Computed values

a-InGaZnO<sub>4</sub> model prepared by cooling at 270 K/ps, O atom (bonded to 1 Ga and 3 Zn; 2.94 Å from the defect) at interstitial H (charge +1; as a hydroxyl; nearest metals Zn at 2.4 Å, Zn at 2.5 Å, Ga at 2.6 Å, In at 2.8 Å and Zn at 2.8 Å)
functional: LAK on r2SCAN geometries
remark: such values missed their lab check; a learned potential made the glass; includes a lasting rearrangement of the glass
¹⁷O quadrupolar coupling constant C_Q: -3.24 MHz

non-crystalline In–Ga–Zn oxide with [In]:[Ga]:[Zn] = 2:1:1, O atom (bonded to 2 In and 1 Zn at 1.92 to 2.11 Å), melt-quench model no. 4, without defects
functional: DFT (r2SCAN)
remark: such values missed their lab check; a learned potential made the glass
¹⁷O quadrupolar coupling constant C_Q: 4.04 MHz
EFG tensor asymmetry: 0.80